Calculated properties

Crystal & Symmetry & Case & Method & Remark & E$_{surf}$ [J/m^2] & measured \\
\hline
cubic IrMgY$_4$ & F-43m & (110) slab & r2SCAN & - & 1.15 & - \\
hexagonal Tl$_3$HgEr$_5$ & P6$_3$/mcm & (30-34) slab & r2SCAN & - & 1.10 & - \\
orthorhombic CoMnB & Fmmm & (110) slab & r2SCAN & - & 2.51 & - \\
hexagonal Cu$_3$SrSi$_2$ & P6/mmm & (11-21) slab & r2SCAN & - & 0.74 & - \\
NiV2O6 & P-1 & (110) surface & r2SCAN & - & 0.60 & - \\
rhombohedral NiY$_4$S$_3$ & R-3m & (01-15) slab & r2SCAN & - & 0.92 & - \\
hexagonal V$_3$GeC$_2$ & P6$_3$/mmc & (10-12) slab & r2SCAN & - & 1.77 & - \\
Sc3CuSi2 & Pnma & (101) surface & r2SCAN+rVV10 & - & 1.60 & - \\
rhombohedral Ga$_4$HgAs$_4$S & R3m & (11-20) slab & r2SCAN+rVV10 & - & 0.73 & - \\
melilite-type ZnSr$_2$Ge$_2$OS$_6$ & - & (201) slab & r2SCAN+rVV10 & - & 0.67 & - \\
orthorhombic SnMgAsP & I2$_1$2$_1$2$_1$ & (100) slab & r2SCAN+rVV10 & - & 0.90 & - \\
vysotskite (PdS) & P42/m & (110) surface & r2SCAN & - & 0.99 & - \\
orthorhombic La$_4$O$_4$Se$_2$S & Amm2 & (001) slab & r2SCAN & - & 0.76 & - \\
orthorhombic InNb$_5$C$_2$ & Immm & (013) slab & r2SCAN & - & 2.14 & - \\
BeCdGe2P4 & I-4 & (100) surface & r2SCAN+rVV10 & - & 0.89 & - \\
Th4AlGe & I422 & (310) surface & r2SCAN+rVV10 & - & 1.61 & - \\
hexagonal VHfB$_4$ & P6/mmm & (10-12) slab & r2SCAN & - & 2.48 & - \\
Sr5ZrTi4O15 & R-3m & (01-18) surface & r2SCAN+rVV10 & - & 1.41 & - \\
CuGa3As2Te2 & C2 & (001) surface & r2SCAN & - & 0.54 & - \\
cubic BiInTi$_6$ & Pm-3 & (221) slab & r2SCAN & - & 1.67 & - \\
3C-SiC & F-43m & (100) slab & r2SCAN & may be polar & 3.57 & SiC (phase not stated): mean surface energy = 2.8 J/m² (ceramic) \\
tetragonal GaNb$_5$B$_2$ & I4/mcm & (100) slab & r2SCAN & - & 2.82 & - \\
cubic Ag$_3$CsTe$_3$ & Pm-3n & (110) slab & r2SCAN & - & 0.27 & - \\
Nb3Ga2 & P4/mbm & (101) surface & r2SCAN & - & 2.54 & - \\